First-principles data

Task: estimate the r2SCAN meta-GGA result for a (11-20)-oriented ordered Hg0.5Mg0.5Te surface (space group No. 160) (4.6 Å thick film).
Answer: mean distance to the nearest neighbour 2.738 Å, distance between the film's outermost nuclei 2.889 Å and shortest distance between two atoms 2.721 Å

Task: estimate the HSE06+D3 result for a 2D sheet of AlOCl (space group No. 29) (1 layer thick).
Answer: mean distance to the nearest neighbour 1.880 Å, height between the outermost atoms 5.502 Å, lattice constant a 4.937 Å and lattice constant b 5.521 Å

Task: estimate the r2SCAN meta-GGA result for the (100) surface of MnNi4Ge (space group C2/m) (15.0 Å film).
Answer: mean distance to the nearest neighbour 2.470 Å, distance between the film's outermost nuclei 13.85 Å and shortest distance between two atoms 2.431 Å

Q: What does DFT (PBEsol) give for a (001) surface slab of Pd8Al (thickness ~8 Å, Ga replacing the outermost Al atoms)?
A: The mean distance to the nearest neighbour is 2.655 Å, the height between the outermost atoms is 5.728 Å and the distance from a replaced site to the nearest atom of the rest of the film is 2.631 Å.

Q: What does r2SCAN meta-GGA give for the (101) surface of TiRu5Si4 (space group P4/mmm) (11.5 Å film)?
A: The mean distance to the nearest neighbour is 2.439 Å, the distance between the film's outermost nuclei is 10.71 Å and the shortest distance between two atoms is 2.352 Å.

Task: estimate the r2SCAN meta-GGA result for a (11-20)-oriented Zr4CuC2N surface (space group No. 166) (4.9 Å thick film).
Answer: mean distance to the nearest neighbour 2.236 Å, distance between the film's outermost nuclei 3.430 Å and shortest distance between two atoms 2.102 Å

Task: estimate the r2SCAN meta-GGA result for a (110)-oriented L21 ScPd2In surface (4.6 Å thick film).
Answer: mean distance to the nearest neighbour 2.651 Å, distance between the film's outermost nuclei 2.551 Å and shortest distance between two atoms 2.598 Å

Task: estimate the r2SCAN meta-GGA result for the (110) surface of Y4Ag3Zn (space group P4/mmm) (12.6 Å film).
Answer: mean distance to the nearest neighbour 3.047 Å, distance between the film's outermost nuclei 10.27 Å and shortest distance between two atoms 2.986 Å

Q: What does DFT (PBEsol) give for a (110)-oriented In5Sn6 surface (space group No. 12) (16.2 Å thick film)?
A: The mean distance to the nearest neighbour is 3.013 Å, the distance between the film's outermost nuclei is 14.50 Å and the shortest distance between two atoms is 2.946 Å.

Task: estimate the r2SCAN meta-GGA result for a (110)-oriented V4CrMn3 surface (space group No. 123) (10.1 Å thick film).
Answer: mean distance to the nearest neighbour 2.422 Å, distance between the film's outermost nuclei 8.134 Å and shortest distance between two atoms 2.350 Å

Q: What does r2SCAN meta-GGA give for the (100) surface of TaCo3 (space group I4/mmm) (7.2 Å film)?
A: The mean distance to the nearest neighbour is 2.491 Å, the distance between the film's outermost nuclei is 5.481 Å and the shortest distance between two atoms is 2.454 Å.

Q: What does HSE06+D3 give for a 2D sheet of V2O5 (space group No. 12) (1 layer thick)?
A: The mean distance to the nearest neighbour is 1.679 Å, the height between the outermost atoms is 4.237 Å, the lattice constant a is 3.564 Å and the lattice constant b is 11.12 Å.

Q: What does r2SCAN meta-GGA give for the (311) surface of NiSi2 (space group Fm-3m) (4.9 Å film)?
A: The mean distance to the nearest neighbour is 2.284 Å, the distance between the film's outermost nuclei is 3.836 Å and the shortest distance between two atoms is 2.252 Å.

Task: estimate the r2SCAN meta-GGA result for a (11-20)-oriented C40 VSi2 surface (space group No. 180) (9.8 Å thick film).
Answer: mean distance to the nearest neighbour 2.455 Å, distance between the film's outermost nuclei 8.997 Å and shortest distance between two atoms 2.396 Å

Task: estimate the DFT (PBEsol) result for a (10-10)-oriented FeNi2 surface (space group No. 189) (17.6 Å thick film).
Answer: mean distance to the nearest neighbour 2.367 Å, distance between the film's outermost nuclei 15.73 Å and shortest distance between two atoms 2.335 Å

Task: estimate the r2SCAN meta-GGA result for a (11-20)-oriented Pt4Cu3Al3 surface (space group No. 156) (4.2 Å thick film).
Answer: mean distance to the nearest neighbour 2.455 Å, distance between the film's outermost nuclei 2.390 Å and shortest distance between two atoms 2.404 Å

Q: What does r2SCAN meta-GGA give for a (010)-oriented Sc6Te3SeS2 surface (space group No. 12) (11.6 Å thick film)?
A: The mean distance to the nearest neighbour is 2.664 Å, the distance between the film's outermost nuclei is 10.37 Å and the shortest distance between two atoms is 2.558 Å.

Q: What does DFT (PBEsol) give for a (100)-oriented LaCuCoP2 surface (space group No. 119) (7.9 Å thick film)?
A: The mean distance to the nearest neighbour is 2.354 Å, the distance between the film's outermost nuclei is 6.179 Å and the shortest distance between two atoms is 2.165 Å.

Task: estimate the HSE06+D3 result for a sheet of YSiTe3 (space group P-31m) (3 layers).
Answer: mean distance to the nearest neighbour 2.587 Å, height between the outermost atoms 18.71 Å and mean spacing of the layers 7.423 Å

Q: What does r2SCAN meta-GGA give for a (101)-oriented Mg2TiAu3 surface (space group No. 123) (6.0 Å thick film)?
A: The mean distance to the nearest neighbour is 2.737 Å, the distance between the film's outermost nuclei is 5.381 Å and the shortest distance between two atoms is 2.702 Å.

Q: What does r2SCAN meta-GGA give for a (100)-oriented ordered Ta0.5Nb0.5C surface (space group No. 129) (4.7 Å thick film)?
A: The mean distance to the nearest neighbour is 2.167 Å, the distance between the film's outermost nuclei is 3.191 Å and the shortest distance between two atoms is 2.114 Å.

Q: What does r2SCAN meta-GGA give for a (100)-oriented orthorhombic RuB2 surface (5.7 Å thick film)?
A: The mean distance to the nearest neighbour is 1.850 Å, the distance between the film's outermost nuclei is 4.121 Å and the shortest distance between two atoms is 1.700 Å.

Q: What does HSE06 hybrid DFT give for a (100)-oriented Rb2CuAuCl6 surface (space group No. 139) (7.0 Å thick film)?
A: The mean distance to the nearest neighbour is 2.478 Å, the distance between the film's outermost nuclei is 6.946 Å and the shortest distance between two atoms is 2.121 Å.

Q: What does r2SCAN meta-GGA give for a (110)-oriented ZrRuFeSn surface (space group No. 216) (8.9 Å thick film)?
A: The mean distance to the nearest neighbour is 2.668 Å, the distance between the film's outermost nuclei is 7.250 Å and the shortest distance between two atoms is 2.585 Å.

Q: What does r2SCAN meta-GGA give for a (010)-oriented Hf6In5Sb surface (space group No. 65) (13.2 Å thick film)?
A: The mean distance to the nearest neighbour is 3.051 Å, the distance between the film's outermost nuclei is 11.84 Å and the shortest distance between two atoms is 2.994 Å.

Q: What does r2SCAN+D3(BJ) give for a 2D sheet of ordered HfS0.5Te1.5 (space group No. 12) (1 layer thick)?
A: The mean distance to the nearest neighbour is 2.702 Å, the height between the outermost atoms is 3.950 Å, the lattice constant a is 3.900 Å and the lattice constant b is 13.41 Å.

Task: estimate the r2SCAN meta-GGA result for the (11-20) surface of CsPtF6 (space group R-3m) (12.0 Å film).
Answer: mean distance to the nearest neighbour 2.043 Å, distance between the film's outermost nuclei 10.62 Å and shortest distance between two atoms 1.888 Å

Task: estimate the r2SCAN meta-GGA result for a (100)-oriented PtZn3 surface (space group No. 139) (5.7 Å thick film).
Answer: mean distance to the nearest neighbour 2.620 Å, distance between the film's outermost nuclei 4.316 Å and shortest distance between two atoms 2.546 Å

Task: estimate the DFT (PBEsol) result for the (001) surface of Eu5Pd2 (space group C2/c) (7.6 Å film).
Answer: mean distance to the nearest neighbour 2.897 Å, distance between the film's outermost nuclei 6.371 Å and shortest distance between two atoms 2.776 Å

Q: What does r2SCAN meta-GGA give for a (010)-oriented RbSb surface (space group No. 14) (10.7 Å thick film)?
A: The mean distance to the nearest neighbour is 3.251 Å, the distance between the film's outermost nuclei is 9.652 Å and the shortest distance between two atoms is 2.746 Å.

Q: What does r2SCAN meta-GGA give for a (010)-oriented ordered CdS0.25Se0.75 surface (space group No. 12) (9.8 Å thick film)?
A: The mean distance to the nearest neighbour is 2.694 Å, the distance between the film's outermost nuclei is 8.072 Å and the shortest distance between two atoms is 2.619 Å.

Q: What does r2SCAN+D3(BJ) give for a sheet of HfZrV2Se8 (space group C2/m) (1 layer)?
A: The mean distance to the nearest neighbour is 2.565 Å, the height between the outermost atoms is 3.210 Å, the lattice constant a is 3.593 Å and the lattice constant b is 12.48 Å.